DFT results

freestanding (110)-oriented monoclinic HfO2 (P21/c) thin film with a thickness of 8 cation layers, with 3 adsorbed HCl per face in a 38 Å² surface unit cell
functional: one-shot HSE06 on r²SCAN+rVV10 orbitals and geometries
remark: not checked against measurements; some molecules are loosely bound and turn easily; sensitive to the arrangement of H; the k-mesh can miss a band edge
ionisation energy (face with the higher vacuum level): 8.58 eV
ionisation energy (face with the lower vacuum level): 8.54 eV
electron affinity (face with the higher vacuum level): 3.63 eV
electron affinity (face with the lower vacuum level): 3.59 eV
computed band gap (counting any surface states): 4.95 eV

substrate-free Hf0.5Zr0.5O2 film with a thickness of 6 cation layers, cut parallel to the (100) plane of the polar Pca21 crystal, spontaneous polarization along c, Hf/Zr/Hf/Zr plane sequence, top and bottom surfaces each with 2 NH3 added per 26 Å²
functional: r²SCAN+rVV10
remark: the same calculation in HSE06 missed its lab check; sensitive to the arrangement of H; the k-mesh can miss a band edge
ionisation energy (from the bulk band edge, polarization's positive face): 4.14 eV
ionisation energy (from the bulk band edge, polarization's negative face): 4.86 eV

substrate-free ZrO2 film with a thickness of 5 cation layers, cut parallel to the (111) plane of the polar Pca21 crystal, polar axis along c, N substituted for O on the positive face and F for O on the negative face, 1 of each per 46 Å² cell
functional: one-shot HSE06 on r²SCAN+rVV10 orbitals and geometries
remark: this method missed its lab check; the k-mesh can miss a band edge
ionisation energy (from the bulk band edge, polarization's positive face): 7.59 eV
ionisation energy (from the bulk band edge, polarization's negative face): 7.90 eV